According to r²SCAN, intermetallic YRh₂Bi₂ (Pmmn) has a unit cell dimension a of 4.621 Å, a b-axis length of 4.806 Å and a c lattice constant of 10.11 Å.
At the r²SCAN level, intermetallic Sr₄Zn (I4/mmm) shows a unit cell dimension a of 4.044 Å and a c lattice constant of 27.31 Å.
At the GGA-PBEsol level, substitutional Sb on the Te site (Sb_Te) (site 2 of 5) in Pb₂Sn₈Se₅Te₅ (P1) (1 in every 10 substituted) shows a unit cell dimension a of 4.377 Å, a b-axis length of 8.600 Å, a c lattice constant of 15.62 Å, an average nearest-neighbor distance at the 6-coordinate dopant site of 3.021 Å and a relative change in mean atomic volume of -0.868 %.
According to r²SCAN, substitutional Mg on the Al site (Mg_Al) (next to 3 C) in Al₈C₃N₄ (R3̄m) (1 in every 24 substituted) has a unit cell dimension a of 3.222 Å, a c lattice constant of 55.54 Å, an average nearest-neighbor distance at the 3-coordinate dopant site of 1.996 Å and a relative change in mean atomic volume of 0.895 %.